[r2SCAN on HSE06 geometries] 3C-GaP, vacancy–tellurium defect pair (V_Ga–Te_P), charge -1, spin 1/2, about Cs symmetry, nucleus: P with 3 Ga at 2.35 Å, with the most spin (remark: the isotropic part lacks core polarization): ³¹P isotropic hyperfine interaction a_iso = 448 MHz, ³¹P anisotropic hyperfine coupling constant b (A∥ = a + 2b) = 197 MHz